{"compound": "MgSb3", "space_group": "No. 63", "method": "r2SCAN+rVV10", "Sb 5s orbital occupancy per atom": 1.8, "normalized first moment of the occupied Sb 5s projected density of states about E_F [eV]": -8.94, "Sb 5p orbital occupancy per atom": 3.6, "normalized first moment of the occupied Sb 5p projected density of states about E_F [eV]": -2.57}